Calculated properties

Al4 As1 P2 Sb1 (Cm, No. 8), lattice fixed to that of Ga₄P₂AsSb | GGA-PBE (remark: doubtful) | me*: 0.34 mₑ
Ge1 O8 Si2 Sn1 (Cmmm, No. 65), +1.6% (001) biaxial strain | optB88-vdW | me*: 0.28 mₑ
GaAl2BN4 (Pmm2), at 2 GPa | rev-vdW-DF2 | me*: 0.33 mₑ
WMo3S8 (Pmm2) | r2SCAN+D3(BJ) (remark: doubtful) | me*: 0.70 mₑ
As2 K2 Sn1 (Ibam, No. 72) | r²SCAN (remark: doubtful) | me*: 0.19 mₑ
Al2 Ga4 In1 N8 Y1 (Pm, No. 6) | GGA-PBE | me*: 0.20 mₑ
Cd1 Pb1 Te2 (P3m1, No. 156) | r²SCAN | me*: 0.32 mₑ
Ni1 O8 Sn1 Ta2 (C2/m, No. 12) | DFT-LDA (remark: doubtful) | me*: 3.24 mₑ
Mg1 Se2 Zn1 (R3m, No. 160) | DFT-LDA | me*: 0.12 mₑ
As3 Ga4 P1 (Cm, No. 8), -3% (001) biaxial strain | r2SCAN+D3(BJ) | me*: 0.16 mₑ [lab value: GaP0.25As0.75 (alloy, F-43m): electron mass 0.15 m_e (5.7e+18 carriers per cm³, 300 K, n-type, reflectivity and Faraday rotation)]
K1 O6 Sc1 Sn2 (Amm2, No. 38) | mBJ | me*: 0.31 mₑ
MgCd2ZnO4 (Pm), +0.8% biaxial strain in the (100) plane | GGA-PBEsol | me*: 0.14 mₑ
Mo1 Se4 W1 (P6̄m2, No. 187), -1% (0001) biaxial strain | GFN1-xTB (tight binding) (remark: doubtful: it relaxed to a cell whose proportions differ from the given one's by over 8%) | me*: 0.72 mₑ
Ga1 N2 Sc1 (R3̄m, No. 166), +1.5% axial strain in the [0001] direction | GGA-PBE | me*: 0.51 mₑ
4H-Si, +1% (112̄0) biaxial strain | GFN1-xTB (tight binding) | me*: 0.39 mₑ [lab value: unstrained Si (phase not stated): electron mass 0.19 m_e (lowest value of the anisotropic mass)]
Ba1 Cl2 F2 Sr1 (Imma, No. 74), +1.5% axial strain in the [001] direction | r²SCAN | me*: 0.56 mₑ
orthorhombic tridymite (SiO₂) (C222₁, No. 20) | GGA-PBEsol | me*: 0.55 mₑ [lab value: SiO2 (amorphous): electron mass 0.5 m_e (film, tunnelling effective mass, thermally grown thin oxide, Fowler-Nordheim tunnelling)]
Ga1 In2 P3 (P3m1, No. 156), uniaxial strain ∥ [0001]: +1.5%, transverse dimensions constant | GLLB-SC | me*: 0.10 mₑ
Ga3AlP3As (Cm), +3% uniaxial strain along [010], other dimensions held | WC (remark: doubtful) | me*: 0.10 mₑ
Mg1 O3 Ti1 (I4/mcm, No. 140) | GGA-PBE (remark: doubtful) | me*: 0.78 mₑ
Li2CaTa2O7 (I4/mmm) | GGA-PBEsol | me*: 0.41 mₑ
Al2 Hf1 O6 Sn1 (P4/mmm, No. 123) | GGA-PBE | me*: 0.48 mₑ
Cd1 Hg1 Mg1 Se3 (P3m1, No. 156), +0.8% (112̄0) biaxial strain | GGA-PBEsol (remark: doubtful: the gap is so narrow that the bands may be inverted) | me*: 0.04 mₑ
Cl6 Cs1 Ge2 Rb1 (Pm, No. 6), +0.8% axial strain in the [100] direction | revPBE+D3(BJ) | me*: 1.40 mₑ
Al1 In1 Sb2 (Cm, No. 8), -1% axial strain in the [001] direction | GGA-PBE | me*: 0.07 mₑ
Cl1 In2 N1 (R3m, No. 160) | PBE+D3(BJ) | me*: 0.36 mₑ
defect chalcopyrite HgGa₂Se₄ | r²SCAN | me*: 0.14 mₑ
In1 Nb1 O4 (P4̄m2, No. 115), at 4 GPa | GGA-PBE (remark: doubtful) | me*: 0.68 mₑ
C1 O8 Si1 Sn2 (Cmmm, No. 65) | GGA-PBE (remark: doubtful: the gap is so narrow that the bands may be inverted) | me*: 0.25 mₑ
N4 Sn3 (P31c, No. 159) | r²SCAN | me*: 0.13 mₑ
Al2 As1 P1 (P3m1, No. 156), +2% axial strain in the [0001] direction | DFT-LDA | me*: 0.32 mₑ
Al1 Ga1 O3 (Cm, No. 8), -0.5% (001) biaxial strain | PBE+D3(BJ) | me*: 0.31 mₑ